formula & space group & system & theory & remark & result \\
\hline
Fe2Ni7 & P-62m & +1.2% biaxial strain in the (10-10) plane & PBEsol+DMFT & - & maximum long-time d-shell magnetic moment in the paramagnetic phase 2.457 μ_B; max. d-shell μ$_{inst}$ 2.714 μ_B \\
TaPtSi & P$\bar{6}$2m & - & SevenNet-l3i5 (machine-learned potential) & - & shear modulus (VRH average) 52.42 GPa; polycrystalline Young's modulus (Hill) 146.1 GPa; elastic modulus C$_{11}$ 289.6 GPa; elastic modulus C$_{12}$ 195.5 GPa; elastic modulus C$_{13}$ 202.6 GPa; elastic modulus C$_{33}$ 279.8 GPa \\
Sr$_2$Au$_3$AlGe$_4$ & P$\bar{4}$m2 & - & SevenNet-l3i5 (machine-learned potential) & - & volume per atom 22 Å3/atom \\
CaB$_2$O$_4$ & Cccm & - & GGA-PBEsol & - & shear modulus (VRH average) 72.67 GPa; polycrystalline Young's modulus (Hill) 179.7 GPa; Poisson's ratio (Hill) 0.237; aggregate compressional wave velocity V$_P$ 8.222 km s⁻¹; v$_t$ (polycrystal) 4.829 km s⁻¹ \\
Ti$_3$SbO$_2$ & P$\bar{3}$m1 & at p = 6 GPa & SOGGA11 & - & N(E) within ~0.2 eV of E$_F$ 0.879 states/eV per atom \\
WS$_3$ & P$\bar{4}$2$_1$m & - & GGA-PBEsol & - & volume per atom 25 Å3/atom \\
Nb3Pd2 & I4/mmm & - & r²SCAN & - & formation energy -0.3 eV per atom \\
PbGe$_3$Se$_6$ & Pm & - & rev-vdW-DF2 & doubtful: it relaxed to a cell whose proportions differ from the given one's by over 8% & N(E) within ~0.2 eV of E$_F$ 0.443 states/eV per atom \\
Pd$_5$AuSn$_3$ & P6$_3$/mcm & at p = 7.5 GPa & GGA-PBEsol & - & volume per atom 16 Å3/atom \\
CsMnBr$_3$ & P6$_3$/mmc & (0001) biaxial strain, ε$_∥$ = +2%, ε$_⊥$ = 0 & PET-OMat-S (machine-learned potential) & not the ground state & strain energy 2.104 meV atom⁻¹; average in-plane stress (tensile positive) 0.453 GPa \\
Nb$_5$CN$_4$ & R$\bar{3}$m & - & vdW-DF3-opt2 & - & N(E) within ~0.2 eV of E$_F$ 0.437 states/eV per atom \\
KHf$_2$Cl$_6$ & P$\bar{3}$1m & - & PET-OMat-S (machine-learned potential) & - & volume per atom 28 Å3/atom \\
AlZrSc$_5$Sn & Amm2 & - & LDA & - & calculated band gap E$_g$ 0.0 eV \\
Y$_2$Pt$_5$P$_2$ & P4/mmm & - & PET-OMat-S (machine-learned potential) & - & lowest zone-center optical phonon frequency (negative if imaginary) 62.50 cm^-1 \\
weberite-type Gd$_3$NbO$_7$ & C222$_1$ & [010]–[100] shear strain: +4.5% & GGA-PBEsol & - & mean nearest-neighbour distance 2.097 Å; minimum distance from Nb to its nearest neighbors 1.892 Å; longest center-to-vertex distance in the Nb coordination polyhedron 2.085 Å \\
HfMn$_2$Hg$_3$ & P4/mmm & - & GGA-PBEsol & - & N(E) within ~0.4 eV of E$_F$ 0.703 states/eV per atom; maximum phonon frequency at Γ (simulation cell) 186.8 cm^-1; maximum site-projected spin moment 3.784 μ_B \\
MgCdY$_6$Sn$_4$ & P4/mmm & - & LDA & - & N(E) within ~0.4 eV of E$_F$ 0.808 states/eV per atom \\
Ti$_3$MoAl$_2$ & Cmmm & - & r2SCAN+SOC & - & volume per atom 16 Å3/atom \\
YAu$_2$Al & Fm$\bar{3}$m & - & LDA & doubtful & average Fermi velocity 8.075 10⁵ m/s \\
YSc$_5$SiSe$_3$S$_2$ & Cm & - & PET-OMat-S (machine-learned potential) & - & volume per atom 20 Å3/atom \\
Ag2Cu3In5 & P3m1 & on the lattice of Ni2Cu3In5 & MGGAC & - & calculated band gap E$_g$ 0.0 eV \\
KBe$_2$BO$_3$Cl$_2$ & R32 & - & GGA-PBEsol & - & volume per atom 16 Å3/atom \\
TiPdSi$_2$ & P4/mmm & +2% isotropic strain within the (001) plane & r²SCAN & - & calculated band gap E$_g$ 0.0 eV \\
Hf$_5$PbSe$_8$ & C2/m & +2% isotropic strain within the (100) plane & r2SCAN+rVV10 & - & longest center-to-vertex distance in the Se coordination polyhedron 3.089 Å; (100) out-of-plane strain -1.597 % \\